Crystal	Case	Theory	Remark	Lower bound on log10(r_uptake on W(110) / r_uptake on SiO2) at 150 °C	Lower bound on log10(r_uptake on W(110) / r_uptake on SiO2) at 250 °C	Upper limit of log10 of the uptake rate on W(110) over that on SiO2 at 150 °C	Upper limit of log10 of the uptake rate on W(110) over that on SiO2 at 250 °C
bare W(110) versus amorphous SiO2 with 4.1 OH per nm²	initial uptake of HfCl4 after the inhibitor methanesulfonic acid (100 Pa; a layer with a one-molecule gap in each cell wherever it stays), precursor at 10 Pa	transition-state theory on r²SCAN+rVV10 (no better than guessing on published processes)	this method missed its lab check on sticking probabilities; first steps on ideal surfaces, not a film's selectivity; one patch of a glass that a learned potential made; the limits are for a further step that takes 1 s or no time; the slab has a lower form; this approach missed its lab check on selectivity; uptake on SiO2 may be too low; uptake on W(110) is rough	-1.6	-3.9	0.6	1.3